Calculated properties

crystal & space group & system & functional & result \\
\hline
Mo₂TaW₂N₅ & P3m1, No. 156 & - & MACE-MPA-0 (machine-learned potential) & average volume per atom 10.1 Å3/atom \\
HfAg₅ & P4/mmm, No. 123 & +2% equibiaxial strain in (001) & optB88-vdW & electronic density of states near the Fermi level (within about 0.2 eV) 0.598 states/eV per atom; mean in-plane stress (negative in compression) 1.255 GPa \\